reaction MoCp(CO)2(NO)* → Mo(cyclo[CCHCHCHCH])(CO)2(NO)* + H* on Mo(321) precovered with 1.8 (Cp) per nm², simulation cell of 1.67 nm² in the surface plane / harmonic transition-state theory on RPBE//rev-vdW-DF2 (remark: may be too fast, as any rise to the separated fragments isn't counted) / log10 of the reactive sticking coefficient at 300 °C, neglecting site blocking by the layer 0.0